First-principles data

When WN (P63mc) is calculated with rev-vdW-DF2, the density of states within about 0.4 eV of the Fermi level is 0.681 states/eV per atom.
We ran LAK on Sb substituting for Ru (site 1 of 3) in Ru3IrO8 (Pmmm) (1 in 6) and found that its density of states within about 0.4 eV of the Fermi level is 0.498 states/eV per atom.
We ran revPBE on corundum-type Ti2O3 (R-3c) (remark: doubtful) and found that its density of states within about 0.4 eV of the Fermi level is 0.467 states/eV per atom.
When arsenic incorporated on the tin sublattice (8-fold site) in shandite-type Ni3Sn2S2 (R-3m) (As doping level: 25%) is calculated with LDA, the density of states within about 0.4 eV of the Fermi level is 0.462 states/eV per atom.
We ran PBE on titanium incorporated on the vanadium sublattice in C15 HfV2 (substitution level 1/16) (remark: doubtful) and found that its density of states within about 0.4 eV of the Fermi level is 1.928 states/eV per atom.
When a neutral H interstitial in FeNbS4 (P-6m2) (24-atom cell) is calculated with vdW-DF-cx, the density of states within about 0.4 eV of the Fermi level is 0.666 states/eV per atom, the spin polarisation near the Fermi level is -13.78 %, the net spin moment of the cell is 5.879 μB and the largest spin moment on one atom is 1.971 μB.
We ran TPSS on boron incorporated on the silicon sublattice (site 1 of 3) in WSiC2 (P3m1) (B doping level: 16.7%) and found that its density of states within about 0.4 eV of the Fermi level is 0.332 states/eV per atom.
When a neutral silicon antisite on the molybdenum site in WMoSi4 (P4/mmm) (supercell of 24 atoms) is calculated with r2SCAN, the density of states within about 0.4 eV of the Fermi level is 0.253 states/eV per atom.